DFT results

We ran r2SCAN on an O atom (bonded to 3 Ga; to 1 In and 2 Ga without the defect; 2.10 Å from the defect) at an O vacancy holding one H (charge -1; as H on metal; the missing O was bonded to 3 Ga; nearest metals Ga at 1.8 Å, Ga at 1.8 Å, Ga at 2.6 Å, Ga at 3.4 Å and Ga at 3.5 Å) in amorphous ternary oxide containing indium and gallium in a mole ratio of 1 to 5 (remark: such values missed their lab check; a learned potential made the glass; metals trap two of the electrons, and in HSE06 such forms are almost never as stable as charge +1; includes a lasting rearrangement of the glass) and found that its ¹⁷O quadrupolar coupling constant C_Q is 4.52 MHz and its η (EFG) is 0.47. We ran r2SCAN on an O atom (bonded to 1 In and 2 Ga; to 2 In and 2 Ga without the defect; 1.53 Å from the defect) at interstitial H (charge -1; as a hydroxyl; nearest metals Ga at 2.3 Å, In at 2.3 Å, In at 2.6 Å, In at 2.9 Å and Ga at 2.9 Å) in amorphous In-Ga-Zn oxide (In:Ga:Zn = 3:2:1) (remark: such values missed their lab check; a learned potential made the glass; it may ionize in a larger cell; metals trap two of the electrons, and in HSE06 such forms are almost never as stable as charge +1) and found that its ¹⁷O quadrupolar coupling constant C_Q is -4.65 MHz and its η (EFG) is 0.56. When an O atom (bonded to 1 In and 2 Ga at 1.86 to 2.06 Å) in amorphous multicomponent oxide with In, Ga and Zn cations in a mole ratio of 1:4:1 (melt-quench model no. 3, without defects) is calculated with r2SCAN (remark: such values missed their lab check; a learned potential made the glass), the ¹⁷O quadrupolar coupling constant C_Q is 4.18 MHz and the η (EFG) is 0.60. When an O atom (bonded to 2 In and 1 Zn; 2.58 Å from the defect) at interstitial H (charge -1; as a hydroxyl; nearest metals Zn at 2.6 Å, Zn at 2.6 Å, In at 2.7 Å, In at 2.7 Å and Zn at 3.0 Å) in amorphous In-Zn oxide (In:Zn = 1:1) is calculated with HSE06 on r2SCAN geometries (remark: such values missed their lab check; a learned potential made the glass; it may ionize in a larger cell; metals trap two of the electrons, and in HSE06 such forms are almost never as stable as charge +1; includes a lasting rearrangement of the glass), the ¹⁷O quadrupolar coupling constant C_Q is -3.71 MHz. When an O atom (bonded to 4 In at 2.10 to 2.27 Å) in amorphous In-Ga-Zn oxide (In:Ga:Zn = 10:1:1) (defect-free, quenched sample 6) is calculated with HSE06 on r2SCAN geometries (remark: such values missed their lab check; a learned potential made the glass), the ¹⁷O quadrupolar coupling constant C_Q is 2.24 MHz. We ran r2SCAN on an O atom (bonded to 1 In and 2 Ga; 4.00 Å from the defect) at interstitial H (charge +1; as a hydroxyl; nearest metals Ga at 2.4 Å, Ga at 2.5 Å, Ga at 3.2 Å, Ga at 3.2 Å and In at 3.5 Å) in amorphous In-Ga-Zn oxide (In:Ga:Zn = 2:3:1) (remark: such values missed their lab check; a learned potential made the glass; includes a lasting rearrangement of the glass) and found that its ¹⁷O quadrupolar coupling constant C_Q is 3.39 MHz and its η (EFG) is 0.45. We ran HSE06 on r2SCAN geometries on an O atom (bonded to 2 Ga and 1 Zn; 3.11 Å from the defect) at interstitial H (charge +1; as a hydroxyl; nearest metals Zn at 2.3 Å, Ga at 2.4 Å, Zn at 2.8 Å, Ga at 3.0 Å and Ga at 3.1 Å) in amorphous Ga-Zn oxide (Ga:Zn = 2:1) (remark: such values missed their lab check; a learned potential made the glass) and found that its ¹⁷O quadrupolar coupling constant C_Q is 5.51 MHz. We ran r2SCAN on an O atom (bonded to 2 Ga and 2 Zn; 3.22 Å from the defect) at an O vacancy (charge +2; the missing O was bonded to 3 Ga; nearest metals Ga at 1.6 Å, Ga at 2.2 Å, Ga at 2.6 Å, Ga at 3.3 Å and Ga at 3.4 Å) in amorphous ternary oxide containing gallium and zinc in a mole ratio of 5 to 1 (remark: such values missed their lab check; a learned potential made the glass; includes a lasting rearrangement of the glass) and found that its ¹⁷O quadrupolar coupling constant C_Q is 2.54 MHz and its η (EFG) is 0.19. When an O atom (bonded to 2 In and 2 Zn; 3.80 Å from the defect) at an O vacancy (charge +2; the missing O was bonded to 2 In and 2 Zn; nearest metals Zn at 2.1 Å, In at 2.3 Å, In at 2.3 Å, Zn at 2.4 Å and Zn at 3.5 Å) in amorphous multicomponent oxide with In, Ga and Zn cations in a mole ratio of 2:1:3 is calculated with LAK on r2SCAN geometries (remark: such values missed their lab check; a learned potential made the glass), the ¹⁷O quadrupolar coupling constant C_Q is -3.69 MHz. We ran r2SCAN on an O atom (bonded to 2 In and 2 Ga at 2.01 to 2.11 Å) in amorphous In-Ga oxide (In:Ga = 1:1) (defect-free, quenched sample 6) (remark: such values missed their lab check; a learned potential made the glass) and found that its ¹⁷O quadrupolar coupling constant C_Q is 2.20 MHz and its η (EFG) is 0.75. When an O atom (bonded to 1 In and 2 Ga; 3.76 Å from the defect) at interstitial H (charge +1; as a hydroxyl; nearest metals Ga at 2.4 Å, Zn at 2.6 Å, Ga at 2.7 Å, Ga at 2.9 Å and Zn at 3.0 Å) in amorphous multicomponent oxide with In, Ga and Zn cations in a mole ratio of 1:3:2 is calculated with r2SCAN (remark: such values missed their lab check; a learned potential made the glass), the ¹⁷O quadrupolar coupling constant C_Q is 5.66 MHz and the η (EFG) is 0.46. When an O atom (bonded to 1 In and 3 Zn; 3.11 Å from the defect) at an O vacancy holding one H (charge -1; as H on metal; the missing O was bonded to 2 In and 2 Zn; nearest metals Zn at 1.8 Å, In at 1.8 Å, Zn at 2.3 Å, In at 2.3 Å and Zn at 3.3 Å) in amorphous ternary oxide containing indium and zinc in a mole ratio of 2 to 1 is calculated with LAK on r2SCAN geometries (remark: such values missed their lab check; a learned potential made the glass; the structure isn't a minimum in HSE06; it may ionize in a larger cell; metals trap two of the electrons, and in HSE06 such forms are almost never as stable as charge +1), the ¹⁷O quadrupolar coupling constant C_Q is 1.22 MHz. When an O atom (bonded to 4 Zn; 2.76 Å from the defect) at an O vacancy holding one H (charge -1; as H on metal; the missing O was bonded to 2 In and 2 Zn; nearest metals Zn at 1.8 Å, Zn at 2.0 Å, In at 2.3 Å, In at 2.7 Å and Zn at 3.4 Å) in amorphous In-Zn oxide (In:Zn = 1:5) is calculated with r2SCAN (remark: such values missed their lab check; a learned potential made the glass; it may ionize in a larger cell; metals trap two of the electrons, and in HSE06 such forms are almost never as stable as charge +1), the ¹⁷O quadrupolar coupling constant C_Q is 2.96 MHz and the η (EFG) is 0.24. When an O atom (bonded to 1 Ga and 2 Zn; 3.72 Å from the defect) at interstitial H (charge +1; as a hydroxyl; nearest metals Zn at 2.3 Å, Ga at 2.3 Å, Zn at 2.4 Å, Ga at 2.6 Å and Ga at 2.6 Å) in amorphous ternary oxide containing gallium and zinc in a mole ratio of 1 to 1 is calculated with HSE06 on r2SCAN geometries (remark: such values missed their lab check; a learned potential made the glass), the ¹⁷O quadrupolar coupling constant C_Q is 5.55 MHz. We ran HSE06 on r2SCAN geometries on an O atom (bonded to 1 In and 3 Zn; 2.97 Å from the defect) at an O vacancy holding one H (charge -1; as H on metal; the missing O was bonded to 2 In, 1 Ga and 1 Zn; nearest metals Ga at 1.8 Å, In at 2.1 Å, In at 2.2 Å, Zn at 2.2 Å and In at 3.5 Å) in amorphous In-Ga-Zn oxide (In:Ga:Zn = 5:1:3) (remark: such values missed their lab check; a learned potential made the glass; it may ionize in a larger cell; metals trap two of the electrons, and in HSE06 such forms are almost never as stable as charge +1; the sign means little, as η is near 1) and found that its ¹⁷O quadrupolar coupling constant C_Q is -2.79 MHz. When an O atom (bonded to 1 In and 2 Ga; 3.91 Å from the defect) at interstitial H (charge +1; as a hydroxyl; nearest metals Ga at 2.5 Å, Ga at 2.6 Å, Ga at 2.8 Å, Ga at 2.9 Å and In at 3.1 Å) in amorphous ternary oxide containing indium and gallium in a mole ratio of 1 to 2 is calculated with r2SCAN (remark: such values missed their lab check; a learned potential made the glass; includes a lasting rearrangement of the glass), the ¹⁷O quadrupolar coupling constant C_Q is 5.26 MHz and the η (EFG) is 0.41.